| Compound | Case | Method | Remark | ¹⁷O C_Q [MHz] |
|---|---|---|---|---|
| amorphous InGaZnO4 | O atom (bonded to 1 In, 1 Ga and 2 Zn; 2.92 Å from the defect) at an O vacancy holding one H (charge -1; as H on metal; the missing O was bonded to 2 In, 1 Ga and 1 Zn; nearest metals In at 1.6 Å, In at 2.0 Å, Zn at 2.2 Å, Ga at 3.3 Å and Ga at 3.4 Å) | HSE06 on r²SCAN geometries | such values missed their lab check; a learned potential made the glass; metals trap two of the electrons, and in HSE06 such forms are almost never as stable as charge +1 | 2.16 |